Formula  Symmetry  Case  Theory  Remark  Result
cubic In2O3  -  Co_In, charge 0, spin 2, on the In site with 6 O at a mean 2.18 Å, about S6 symmetry, nucleus: In with 6 O at 2.17 to 2.19 Å, 5.07 Å from the atom with the most spin, mean of 6 alike  PBEsol on HSE06 geometries  the isotropic part lacks core polarization  isotropic ¹¹⁵In hyperfine coupling a -1.84 MHz; axial ¹¹⁵In hyperfine coupling b (A∥ = a + 2b) 0.10 MHz
amorphous InGaZnO_x (In/Ga/Zn molar ratio 3/1/2)  -  O atom (bonded to 3 In and 1 Ga; 3.48 Å from the defect) at interstitial H (charge -1; as a hydroxyl; nearest metals Zn at 2.2 Å, In at 2.5 Å, In at 2.7 Å, Ga at 3.3 Å and Ga at 3.3 Å)  LAK on r2SCAN geometries  such values missed their lab check; a learned potential made the glass; the structure isn't a minimum in HSE06; it may ionize in a larger cell; metals trap two of the electrons, and in HSE06 such forms are almost never as stable as charge +1; includes a lasting rearrangement of the glass  quadrupole coupling C_Q of ¹⁷O -3.19 MHz
4H-SiC  -  N_i, 4H polytype, charge 0, spin 1/2, about Cs symmetry, nucleus: C with 1 N at 1.37 Å and 2 Si at 1.79 Å, with the most spin  HSE06 hybrid DFT  -  principal ¹³C hyperfine value (smallest in size) -0.76 MHz; principal ¹³C hyperfine value (middle in size) 1.56 MHz; principal ¹³C hyperfine value (largest in size) 193 MHz; core-polarization part of the isotropic ¹³C hyperfine coupling -74.2 MHz
α-cristobalite SiO2(101) with 4.9 single silanols per nm²  -  O atom (in Cl2HfO; bonded to Hf; accepting an H bond from O) of the adsorbed product of the step O-HfCl3* + O → O-HfOCl2* + Cl (earlier: HfCl4 binds at O-H and loses Cl as HCl), coverage 0.61 per nm²  r2SCAN ΔSCF on r2SCAN+rVV10 geometries  its lab check passed, but had no case like this; the product may have lower forms; about the mean of a spin-split line  initial-state part of the O 1s shift (relative to the substrate's own line) 0.67 eV
gas-phase reaction [In(OtBu)]2 → 2 In(OtBu)  -  -  a collision-limit estimate on ωB97M(2)//PBE0-D3(BJ)  not checked against measurements  log10 of an upper bound on the high-pressure rate constant in s⁻¹ (200 °C) 3.5; log10 of an upper bound on the high-pressure rate constant in s⁻¹ (300 °C) 6.4; log10 of an upper bound on the high-pressure rate constant in s⁻¹ (400 °C) 8.4
cubic Cu  Fm-3m, no. 225  freestanding 0.76 nm thick membrane with (110) surface orientation, made, 6 atomic layers, with 5.5 F atoms/nm² adsorbed in an ordered layer on the top face  RPBE on rescaled r2SCAN geometries  this method missed its lab check on elements' work functions  work function (mean of the top and bottom faces) 5.10 eV
reaction Al(N(CH3)2)Cl2* → AlCl2* + N(CH3)2* on Al/Rh-terminated RhAl(110)  -  -  optB88-vdW//rev-vdW-DF2  this method puts whole depositions too far uphill  reaction energy (each species adsorbed separately) 0.50 eV
H substituting for O in a Ti3AlC(001)/monoclinic HfO2(001)/Ti3AlC(001) stack  -  8.7 Å from the electrode's outer plane at interface 1, in the monoclinic HfO2, at a site bonded to 3 Hf, 7.5×10¹³ per cm²  LAK  one site in one model  charge state at the electrode's Fermi level 1 e
zinc-blende SiGe  F-43m  P on Ge's site next to a vacancy of Si, an ordered alloy, charge +1, atom: P with 3 Si at 2.29 to 2.31 Å, part of the defect  r2SCAN meta-GGA  -  Bader charge of P (ground state) -1.38 e
HfI4(ads) on clean Mo(110)  -  coverage 0.89 per nm², intact  r2SCAN+rVV10  partly dissociated, with a bond stretched by over 18%  shortest bond from adsorbate Hf to surface Mo 2.73 Å; shortest bond from adsorbate I to surface Mo 2.81 Å; largest change in Hf-I bond length on adsorption 0.502 Å
unpassivated surface of amorphous InGaZnO4  -  etch step *GaBr2 + HBr(g) → *GaBr2-Br + H (on 1 Br) (HBr splitting its H-Br bond; once the site has reacted with 2 HBr), at a site with one Ga that starts bonded to O at 1.86, O at 1.96, O at 2.01, O at 2.03 and Br at 2.36 Å, 1.16 nm² cell  HSE06-D3(BJ)//r2SCAN+rVV10  one patch of a glass that a learned potential made; the reference surface relaxed to a lower form; the site starts with other ligands than the equation's  calculated gap of the thin slab with its surface states (before the step) 2.82 eV; highest occupied level of the slab (before the step, relative to vacuum) -7.64 eV; lowest unoccupied level of the slab (before the step, relative to vacuum) -4.82 eV; calculated gap of the thin slab with its surface states (with the products adsorbed) 2.61 eV
Ca-Zr co-doped wurtzite GaN with 8.33% Ca and 8.33% Zr on the cation sites  -  stress-free, one quasi-random Ga40Ca4Zr4N48 cell  DFT (PBEsol)  the same calculation in r2SCAN+rVV10 missed its lab check  optical permittivity perpendicular to c 6.26; optical permittivity along c 6.46
gaseous W(SiMe3)F5  -  name: pentafluoro(trimethylsilyl)tungsten  binary-encounter-Bethe (BEB) theory on Hartree-Fock orbitals with an ωB97M-V threshold  not checked against measurements; Hartree-Fock's electronic state may differ from DFT's  peak total electron-impact ionization cross section 18.7 Å²; electron energy at the peak of the ionization cross section 94 eV
cubic Al  Fm-3m, no. 225  freestanding 1.15 nm thick membrane with (111) surface orientation, made, 5 atomic layers, with 7.3 Cl atoms/nm² adsorbed in an ordered layer on the top face  r2SCAN meta-GGA  -  density of states at the Fermi level (per atom of the conductor) 0.363 states/(eV atom)
orthorhombic Lu3Ru  Pnma, no. 62  r2SCAN structure, axes c < a < b  LAK  -  product ρλ of resistivity and mean free path (constant mean free path, along a) 53.4 ×10⁻¹⁶ Ω m²; product ρλ of resistivity and mean free path (constant mean free path, along b) 27.4 ×10⁻¹⁶ Ω m²; product ρλ of resistivity and mean free path (constant mean free path, along c) 45.8 ×10⁻¹⁶ Ω m²; product ρλ of resistivity and mean free path (constant mean free path, from the conductivity's mean over directions) 39.0 ×10⁻¹⁶ Ω m²
gaseous IrF2⁺  -  quintet, cation of: iridium difluoride  ωB97M-V//ωB97X-D3(BJ)  the singlet is spin-contaminated, so the true gap may differ much  electronic energy of the singlet relative to the quintet 0.49 eV
amorphous InGaZnO_x (In/Ga/Zn molar ratio 2/2/1)  -  O atom (neighbours Ga at 1.90 Å (which has 4 O), In at 2.13 Å (4 O), Ga at 2.19 Å (5 O), In at 2.37 Å (6 O); 2.39 Å from the defect) at interstitial H (charge 0; as H on metal; nearest metals In at 2.3 Å, Ga at 2.3 Å, In at 2.4 Å, Ga at 2.4 Å and Ga at 2.9 Å)  HSE06 on r2SCAN geometries  a learned potential made the glass; this form is never the stable one in HSE06  net s spin on the atom (in its PAW sphere) 0.003 electrons; net p spin on the atom (in its PAW sphere) 0.069 electrons
gas-phase reaction Ti(N(CH3)2)3Cp → Ti(CH3NCH2)(N(CH3)2)Cp + HN(CH3)2  -  -  CCSD(T)//PBE0-D3(BJ)  not checked against measurements  reaction enthalpy at 298 K 160.8 kJ/mol
reaction RuH2(PF3)4(g) → Ru(s) + 4 PF3(g) + H2(g)  -  -  optB88-vdW//rev-vdW-DF2  this method missed its lab check, putting depositions too far uphill  electronic reaction energy 2.10 eV; reaction free energy with each gas at 1 bar (200 °C) -1.07 eV; reaction free energy with each gas at 1 bar (300 °C) -1.67 eV; reaction free energy with each gas at 1 bar (400 °C) -2.25 eV
bare (001) surface of the monoclinic polymorph of WO3  -  ordered monolayer of the thiol C8H18S (R-SH → RS* + H*, R = octyl, H* on a surface anion), 1.84 molecules per nm², 1 per cell  rev-vdW-DF2  this kind of calculation missed its lab check; such changes were mostly too negative; protons moved, so the layer isn't quite the equation's product  change in work function on coating (the step in the vacuum level, with no band bending) -1.21 eV
monoclinic HfO2  -  nearest-neighbor Y_Hf–N_O pair, charge +4, at a 3-fold site of O, C1 symmetry, local vibrational mode: the highest of 3, mainly a stretch of O-N  PBEsol at r2SCAN's lattice  its lab check passed, but had no case like this  harmonic wavenumber 1323 cm-1
amorphous InGaZnO_x (In/Ga/Zn molar ratio 3/2/1)  -  O atom (bonded to 2 In, 1 Ga and 1 Zn; 3.90 Å from the defect) at interstitial H (charge -1; as a hydroxyl; nearest metals Zn at 2.3 Å, Ga at 2.5 Å, In at 2.7 Å, In at 2.7 Å and In at 2.7 Å)  HSE06 on r2SCAN geometries  such values missed their lab check; a learned potential made the glass; it may ionize in a larger cell; metals trap two of the electrons, and in HSE06 such forms are almost never as stable as charge +1; includes a lasting rearrangement of the glass; the sign means little, as η is near 1  quadrupole coupling C_Q of ¹⁷O -1.29 MHz
pseudomorphic Pd film on Au(100)  -  -  DFT (PBEsol)  the same calculation in r2SCAN+rVV10 missed its lab check on wetting  energy per atom to add monolayer 1 from the unstrained bulk metal (negative if it wets) 0.29 eV; energy per atom to add monolayer 2 from the unstrained bulk metal 0.05 eV; energy per atom to add monolayer 3 from the unstrained bulk metal 0.03 eV; change in surface energy from the first monolayer, against the bulk metal 0.56 J/m²; binding energy per atom of the first monolayer against free atoms (positive if bound) 4.15 eV; energy per atom to bury the first monolayer under the substrate's top layer -0.48 eV
diamond (C)  -  Mo_C, net spin 2 μB at charge 0 and 1 μB at charge -1  DD-r2SCAN  -  transition level above valence band (0/-1) 4.27 eV; transition level below conduction band (0/-1) 1.32 eV
gas-phase dissociative electron attachment e⁻ + MoCpF2 → MoCpF + F⁻  -  -  r2SCAN-D4//ωB97X-D3(BJ)  not checked against measurements; a ground state's spin is unsure  thermochemical threshold energy at 0 K 1.66 eV
Ti  P63/mmc  in tension along [0001], other stresses relaxed  RPBE  the same calculation in r2SCAN missed its lab check; in r2SCAN the structure is unstable, or nearly so, even before it's strained; another distortion may set in much earlier; sensitive to the electronic smearing; earlier instabilities weren't tested  ideal tensile strength (first peak of the true stress) 22.3 GPa
(100) face of silicon, 2×1 reconstructed and covered with one hydrogen per dimer atom, after gaining 0.8 HF units per square nanometer  -  recoil ejection of SiHF from the surface, kick along the outward normal to the group SiHF as a whole, which has 2 Si-Si bonds to the surface and whose Si lies 1.34 Å below the highest atom, 1.18 nm² cell at 0 K, one trajectory after a recoil of 6.135 eV  r2SCAN molecular dynamics  -  force pulling the SiHF back (at 11.8 fs) 2.99 eV/Å; force pulling the SiHF back (at 22.3 fs) 3.57 eV/Å; force pulling the SiHF back (at 37.3 fs) 3.36 eV/Å; force pulling the SiHF back (at 61.3 fs) 1.47 eV/Å; force pulling the SiHF back (at 106.3 fs) 0.01 eV/Å; force pulling the SiHF back (at 157.3 fs) 0.15 eV/Å
addition reaction MoO2Br2 + HI → MoO(OH)Br2I in the gas phase  -  -  r2SCAN-D4//ωB97X-D3(BJ)  not checked against measurements; part of the path wasn't followed, so the barrier may be higher  activation enthalpy at 298 K (from separated reactants, singlet path) 45.9 kJ/mol
second transition state in the aqueous cleavage of the Si-N bond of Si(NH2)2(OH)-NH2 (a cluster model of silicon nitride) by water  -  3 further explicit waters, in pure water, associative path; at this point: Si-N breaks  B3LYP-D4/C-PCM  -  Si-N distance (bond to the leaving group) 2.449 Å; magnitude of the imaginary frequency 158 cm-1
activated complex of the gas-phase reaction in which Si2H6 silylates Zn(CH3)2 to yield Zn(SiH3)(CH3) and SiH3CH3  -  singlet path  ωB97X-D3(BJ)  -  Si-C distance (forming bond) 2.31 Å; Si-C Mayer bond order (forming bond) 0.48
gaseous SnH3Me  -  name: trihydrido(methyl)tin  ωB97M-V//ωB97X-D3(BJ)  -  C 2p share of the orbital emptied by vertical ionization 54 %; Sn 5p share of the orbital emptied by vertical ionization 24 %; H 1s share of the orbital emptied by vertical ionization 18 %; root-mean-square radius of the orbital emptied by vertical ionization 1.7 Å
elementary step BHCl* + * → BH* + Cl* on Ir(111)  -  -  RPBE//rev-vdW-DF2  -  activation barrier from the adsorbed reactant 0.10 eV